{"formula": "wurtzite AlN", "sg": "P63mc", "case": "Sc on Al's site next to Ti on Al's site, charge -1, spin 1, about Cs symmetry, nucleus: Al with 4 N at 1.85 to 1.92 Å, 3.27 Å from the atom with the most spin, mean of 2 alike", "xc": "DD-PBE0 on HSE06 geometries", "remark": "the isotropic part lacks core polarization", "²⁷Al Fermi contact coupling A_iso [MHz]": 2.83, "²⁷Al dipolar hyperfine coupling b (A∥ = a_iso + 2b) [MHz]": 0.34}
{"formula": "α-Al2O3", "sg": "R-3c, no. 167", "case": "Nb-for-Al substitution, charge -1, spin 3/2, about C3 symmetry, nucleus: Al with 6 O at 1.81 to 1.98 Å, 3.55 Å from the atom with the most spin, mean of 3 alike", "xc": "r2SCAN on HSE06 geometries", "remark": "the isotropic part lacks core polarization", "²⁷Al Fermi contact coupling A_iso [MHz]": 7.02, "²⁷Al dipolar hyperfine coupling b (A∥ = a_iso + 2b) [MHz]": 0.57}